r2SCAN run on SmBi2O4I in P4/mmm finished: maximum phonon frequency = 548 cm-1, phonon band centre = 241 cm-1, equivalent Debye temperature for the first phonon frequency moment = 461 K, maximum phonon gap = 9 cm-1, ZPE = 44.7 meV/atom, heat capacity per unit mass at constant volume and 298 K = 0.228 J/(g K)
r2SCAN run on Sr3Ga2P4 in C2/c finished: square root of the per-axis mean-square displacement (MSD) of Sr at 298 K = 0.107 Å, square root of the per-axis mean-square displacement (MSD) of Ga at 298 K = 0.090 Å, square root of the per-axis mean-square displacement (MSD) of P at 298 K = 0.092 Å